Computed values

formula  case  functional  remark  result
Si–N bond cleavage in the silicon oxynitride cluster model Si(OSiH3)2(OH)-NHSiH3 by HF in aqueous solution  associative pathway, 3 additional explicit waters, etchant concentration 1 mol/L  B3LYP-D4/C-PCM  this method missed its lab check; ωB97M-V's Si-N barriers are far below those from measured etch rates  Gibbs energy rise at 25 °C (between the two points that set ωB97M-V's barrier) 61.4 kJ/mol
4H-SiC(0001) with one Si–OH bond at every outermost Si atom  band of the symmetric C-H stretch of CH3 bonded to Si (3 modes per cell) at the reacting site after the step O-H* + SiMe3(NMe2) → O-SiMe3* + HNMe2, 1.0 nm² surface cell  GGA-PBEsol  an idealized termination; the product may have lower forms  harmonic wavenumber (intensity-weighted mean) 2956 cm-1
gaseous Ru(CO)(PH3)  name: carbonyl(phosphine)ruthenium  ωB97X-D3(BJ)  a ground state's spin is unsure  Ru-C distance 1.893 Å; Ru-P distance 2.359 Å; C-Ru-P angle 177 degrees
gas-phase dissociation ZnEt(OSiMe3) → ZnEt + OSiMe3  -  B2GP-PLYP-D3(BJ)//ωB97X-D3(BJ)  not checked against measurements  bond dissociation energy at 0 K 4.64 eV
AlCpI2 adsorbed on Al/Rh-terminated RhAl(110)  -  r2SCAN+rVV10//rev-vdW-DF2  the same calculation in rev-vdW-DF2 missed its lab check; some starts fell apart, so it may be short-lived  adsorption energy (negative if bound) -3.50 eV; formation energy (against Al(s), CH4(g), HI(g) and H2(g)) 0.94 eV
slab model of the orthorhombic Pca21 Hf0.5Zr0.5O2 (001) surface (free-standing, 6 cation layers)  polar axis c, Hf and Zr in alternate planes, with 1 × (O replaced by NH) on each face per 26 Å² cell, faces named by its polarization as cut  r2SCAN+rVV10  not checked against measurements; the film left that phase as it relaxed, and what it became depends on the search  spacing between cation layers 1 and 2 (counted from the polarization's positive face) 2.635 Å; spacing between cation layers 2 and 3 (counted from the polarization's positive face) 2.649 Å; spacing between cation layers 3 and 4 (counted from the polarization's positive face) 2.627 Å; spacing between cation layers 4 and 5 (counted from the polarization's positive face) 2.645 Å; spacing between cation layers 5 and 6 (counted from the polarization's positive face) 2.623 Å
elementary step NH2N* + * → NHN* + H* on Rh(111)  -  optB88-vdW//rev-vdW-DF2  the same calculation in rev-vdW-DF2 missed its lab check  activation barrier from the adsorbed reactant 1.30 eV
the gas-phase reaction SnEt4 + HF → SnEt3F + C2H6  -  transition-state theory on CCSD(T)//PBE0-D3(BJ)  not checked against measurements; the barrier from the reactants' complex may be much higher  log10 of the rate per molecule in s⁻¹ under 100 Pa of the co-reactant (200 °C) -7.7; log10 of the rate per molecule in s⁻¹ under 100 Pa of the co-reactant (300 °C) -5.8; log10 of the rate per molecule in s⁻¹ under 100 Pa of the co-reactant (400 °C) -4.4
amorphous indium gallium zinc oxide with an atomic ratio of In:Ga:Zn = 2:1:1  O atom (bonded to 4 In; 2.77 Å from the defect) at an O vacancy (charge +2; the missing O was bonded to 1 In and 2 Ga; nearest metals Ga at 2.3 Å, In at 2.5 Å, Ga at 2.6 Å, In at 3.1 Å and In at 3.6 Å)  LAK on r2SCAN geometries  such values missed their lab check; a learned potential made the glass  quadrupole coupling C_Q of ¹⁷O -1.66 MHz
low-density non-crystalline InGaZnO4 (mass density 5.24 g/cm³)  Ga atom (bonded to 4 O; 3.78 Å from the defect) at an O vacancy holding one H (charge -1; as H on metal; the missing O was bonded to 2 Ga and 1 Zn; nearest metals Ga at 1.7 Å, Ga at 1.8 Å, Zn at 3.1 Å, Zn at 3.3 Å and In at 3.4 Å)  LAK on r2SCAN geometries  such values missed their lab check; a learned potential made the glass; metals trap two of the electrons, and in HSE06 such forms are almost never as stable as charge +1  quadrupole coupling C_Q of ⁷¹Ga -14.1 MHz
aqueous cleavage of the Zn-O bond of Zn(OH)(H2O)2-OSn(OH)3 (a cluster model of an oxide of In, Ga, Zn or Sn, such as IGZO or ITO) by water  hydrolysis pathway, in pure water, 3 extra water molecules treated explicitly  ωB97M-V/SMD//B3LYP-D4  this method missed its lab check; includes the metal's uptake of water; the metal may hold too few waters; forms with a further bridge, which can be much lower, were left out  electronic energy of the reactant complex relative to the separated reactants -130.3 kJ/mol; electronic energy of the transition state relative to the separated reactants (Zn-O breaks) -110.3 kJ/mol; electronic energy of the product complex relative to the separated reactants -122.0 kJ/mol
MoBr/Mo3Si(110) (Si-terminated)  -  rev-vdW-DF2  this method missed its lab check  formation energy (against Mo(s), HBr(g) and H2(g)) -0.91 eV
dried amorphous SiO2, with strained, exposed Si and 1.4 free OH per nm²  Si atom (bonded to 3 C and N; one of 2 alike) of intact adsorbed SiMe3(NHSiMe3), coverage 0.69 per nm²  r2SCAN+rVV10  one small patch, and a learned potential made the glass; the surface is metastable, as it has a lower form  shortest bond length Si-C 1.85 Å; longest bond length Si-C 1.87 Å; bond length Si-N 1.86 Å; height above the adsorbate-free surface's top heavy atom 1.4 Å
adsorbed SiHCl3 on a bare β-Ga2O3 (010) surface  molecularly adsorbed at 0.73 per nm²  HSE06-D3//r2SCAN+rVV10  not checked against measurements; the surface is metastable, as it has a lower form; at best metastable, as a reacted form is lower in r2SCAN+rVV10  adsorption energy (negative if bound) -2.20 eV
amorphous indium gallium zinc oxide with an atomic ratio of In:Ga:Zn = 1:1:4  O atom (bonded to 2 In, 1 Ga and 1 Zn; 3.06 Å from the defect) at interstitial H (charge -1; as H on metal; nearest metals Zn at 1.6 Å, Zn at 1.8 Å, In at 2.9 Å, Zn at 3.0 Å and In at 3.3 Å)  r²SCAN  not checked against measurements; a learned potential made the glass; usually not the lowest form at this charge; without the cell's charged background, about 0.2 eV higher per unit of positive charge; with the core hole its sign may differ  initial-state O 1s binding-energy shift (relative to its element's mean in the defect-free film) 0.26 eV; initial-state O 1s binding-energy shift (relative to the same atom without the defect) -0.23 eV
bare Pd(111) slab  C atom (in C3H9Si; bonded to 3 H and Si; one of 3 alike) of the adsorbed product of the step SiMe3(NMe2) → SiMe3* + NMe2*, surface coverage 0.95 nm⁻²  r2SCAN ΔSCF on r2SCAN+rVV10 geometries  its lab check passed, but had no case like this; the product may have lower forms  core-level C 1s binding energy (from the Fermi level, calibrated to one measured line) 283.39 eV